{"formula": "Fe3Co5", "sg": "P4mm", "xc": "MVS", "density of states within about 0.4 eV of the Fermi level [states/eV per atom]": 0.761, "spin polarisation near the Fermi level [%]": -66.89, "largest spin moment on one atom [μB]": 2.988}
{"formula": "Al2SbBi", "sg": "I-42d", "xc": "r2SCAN meta-GGA", "volume [Å³/atom]": 30.8}
{"formula": "ZnO2", "sg": "Pa-3", "case": "Cu substituting for Zn, 1 in 16", "xc": "PBEsol+SOC", "net spin moment of the cell [μB]": 0.997, "largest spin moment on one atom [μB]": 0.511, "largest orbital moment on one atom, in size [μB]": 0.062}
{"formula": "lanthanum platinum silver silicide (La2Pt3AgSi4)", "sg": "P-4m2", "case": "Ge on the Si site (site 1 of 3), 12.5% Ge doping", "xc": "r2SCAN meta-GGA", "density of states within about 0.4 eV of the Fermi level [states/eV per atom]": 0.403}
{"formula": "CaCuAuSiSe4", "sg": "C2", "xc": "SOGGA", "volume [Å³/atom]": 22.0}
{"formula": "W3RuIr2", "sg": "P4/mmm", "xc": "PET-OMat-S (machine-learned potential)", "remark": "without LO-TO splitting", "top optical phonon [cm-1]": 206}
{"formula": "intermetallic Ag6InAu", "sg": "P4/mmm", "xc": "DFT (PBEsol)", "computed band gap [eV]": 0.00}
{"formula": "yttrium ruthenium iridium silicide (YRuIrSi2)", "sg": "I-4m2", "xc": "HSE06 hybrid DFT", "density of states within about 0.4 eV of the Fermi level [states/eV per atom]": 0.271}
{"formula": "intermetallic Ca4PdIn(001) surface", "sg": "C2/c", "case": "5.6 Å thick film", "xc": "DFT (PBEsol)", "density of states within about 0.2 eV of the Fermi level [states/eV per atom]": 0.753}
{"formula": "rubidium niobium iodide (RbNbI6)", "sg": "R-3", "xc": "DFT (PBEsol)", "shear modulus (Hill average) [GPa]": 4.16, "Young's modulus (Hill average) [GPa]": 11.10, "elastic constant C11 [GPa]": 14.92, "elastic constant C12 [GPa]": 7.11, "elastic constant C13 [GPa]": 9.48, "elastic constant C33 [GPa]": 22.30}
{"formula": "magnesium lead sulfide (MgPb2S3)", "sg": "Immm", "xc": "HSE06 hybrid DFT", "energy of formation [eV/atom]": -0.84}
{"formula": "Cu3As2O8", "sg": "P-1", "xc": "DFT (PBEsol)", "remark": "not the ground state; doubtful: the moment doesn't fit the electron count, so bands are partly filled on this k-mesh", "density of states within about 0.4 eV of the Fermi level [states/eV per atom]": 0.268, "spin polarisation near the Fermi level [%]": 12.24, "largest spin moment on one atom [μB]": 0.538}
{"formula": "In5S8", "sg": "I-4m2", "case": "neutral S interstitial, 26-atom cell", "xc": "HSE06 hybrid DFT", "density of states within about 0.4 eV of the Fermi level [states/eV per atom]": 0.010}
{"formula": "Cd5STe3Se", "sg": "Cm", "xc": "r2SCAN meta-GGA", "remark": "doubtful: the cell and its end members may not have kept one structure", "energy of mixing from Cd5STe4 and Cd5SSe4 in the C2/m structure [meV/atom]": 7.621}
{"formula": "intermetallic Ir3Pt(100) surface", "sg": "I4/mmm", "case": "7.7 Å thick film", "xc": "MS0", "work function [eV]": 5.76}
{"formula": "rubidium potassium cobalt hydride (Rb2KCoH6)", "sg": "Fm-3m", "xc": "r2SCAN meta-GGA", "energy of formation [eV/atom]": -0.29}
{"formula": "Zr2N2O", "sg": "C2/m", "xc": "DFT (PBEsol)", "energy of formation [eV/atom]": -2.16}
{"formula": "Y2ScIn2", "sg": "P4/mbm", "xc": "DFT (PBEsol)", "volume [Å³/atom]": 26.4}
{"formula": "intermetallic Hf3Zn2(110) surface", "sg": "P4/mmm", "case": "4.6 Å thick film", "xc": "r2SCAN+SOC", "density of states within about 0.2 eV of the Fermi level [states/eV per atom]": 0.988}
{"formula": "iridium rhodium zinc silicide (IrRhZn4Si2)", "sg": "P-6m2", "case": "(11-20) face, 6.0 Å thick film", "xc": "r2SCAN meta-GGA", "remark": "doubtful: the cell's symmetry or starting geometry may have kept it from a lower structure", "surface energy [J/m2]": 1.58}
{"formula": "intermetallic Cu11Al(10-10) surface", "sg": "P-62m", "case": "11.4 Å thick film", "xc": "HSEsol", "work function [eV]": 4.38}
{"formula": "YTaO4", "sg": "Pmn21", "case": "(100) surface, 7.1 Å film", "xc": "DFT (PBEsol)", "surface energy [J/m2]": 0.95}
{"formula": "BaSrH2Br4", "sg": "Pm", "xc": "r2SCAN meta-GGA", "remark": "doubtful", "hole mass (harmonic mean over directions) [m_e]": 3.245}
{"formula": "intermetallic RuIr6Ni", "sg": "P4/mmm", "case": "neutral Ir-on-Ni antisite, 32-atom supercell, referenced to the pure elements", "xc": "r2SCAN meta-GGA", "defect formation energy [eV]": -0.24}